| compound | space group | measured | method | remark | result |
|---|---|---|---|---|---|
| TaCrCuS4 | #74 | - | r2SCAN | - | magnetization M 0.00 Bohr magnetons per atom |
| Ti4Ge2CN | #164 | - | r2SCAN | - | modulus of rigidity (G) 110 GPa; Young's modulus E 274 GPa; Poisson's ratio ν 0.24; crystallographic density Dx 5.79 g/cm³; B 175 GPa; universal anisotropy index A^U 0.14 |
| AuUSb2 | #129 | - | r2SCAN | - | occupation n_5s per Sb atom 1.6; Sb 5s-band center vs. EF (occupied states) -9.58 eV; occupation n_5p per Sb atom 3.3; Sb 5p-band center vs. EF (occupied states) -3.16 eV |
| Ga3InAu2 | #115 | - | r2SCAN | - | reflectivity at 450 nm 76 %; reflectivity at 550 nm 68 %; reflectivity at 633 nm 63 %; reflectivity at 650 nm 62 % |
| Cu3SmPb2Sr2O8 | #123 | - | r2SCAN | - | formation enthalpy -1.91 eV/atom |
| Mg6Zn5Sn | Immm | - | r2SCAN | - | average Bader volume per Mg atom 6.9 Å³; average Bader volume per Zn atom 28.4 Å³; average Bader volume per Sn atom 37.4 Å³ |
| Ga4PdRhEu2 | #38 | - | r2SCAN | - | Js 1.02 T; spin polarization at EF 47 % |
| Ni4ZrP2 | #136 | - | r2SCAN | - | abs(CQ) for Ni 8.48 MHz; highest zero-field quadrupole resonance frequency of the Ni nuclei 4.53 MHz; EFG tensor eigenvalue Vzz for P 1.30 ×10²¹ V/m²; asymmetry parameter of the electric field gradient at P 0.46 |
| SnAl3Ag4La2 | #115 | - | r2SCAN | metallic, and in good metals electrons carry most of the heat | bulk-to-shear modulus ratio 2.53; longitudinal speed of sound 4.23 km s⁻¹; transverse speed of sound 2.15 km s⁻¹; Debye sound velocity vD 2.41 km s⁻¹; Debye temp. 256 K; κ_min 0.60 W/m-K |
| Mn2GeTe2F2 | #115 | - | r2SCAN | - | abs(CQ) for Ge 10.6 MHz; highest zero-field quadrupole resonance frequency of the Ge nuclei 1.76 MHz; EFG tensor eigenvalue Vzz for Te -21.9 ×10²¹ V/m²; asymmetry parameter of the electric field gradient at Te 0.76 |
| Pb3TeO6 | #148 | - | r2SCAN | - | energy separation ΔE to the next valence band 0.02 eV |
| CrFe2C | Pnma | - | r2SCAN | - | magnetic moment on the chromium atom -1.93 Bohr magnetons; magnetic moment on the iron atom 2.10 Bohr magnetons |
| AlZn2Sr2 | #12 | - | r2SCAN | - | Js 0.019 T; spin polarization at EF 3 % |
| MnHf2 | #12 | - | r2SCAN | - | computed energy gap 0.00 eV |
| Mn5NbP6O24 | #1 | - | r²SCAN+U | - | average Bader volume per Mn atom 9.5 Å³; average Bader volume per Nb atom 8.9 Å³; average Bader volume per P atom 2.8 Å³; average Bader volume per O atom 15.5 Å³ |
| PbRb2O3 | #36 | PbRb2O3 (Pnma): density 5.84 g/cm³ (single crystal, X-ray density, X-ray diffraction) | r2SCAN | - | modulus of rigidity (G) 17.5 GPa; Young's modulus E 46.3 GPa; Poisson's ratio ν 0.32; crystallographic density Dx 5.78 g/cm³; B 43.0 GPa; universal anisotropy index A^U 1.6 |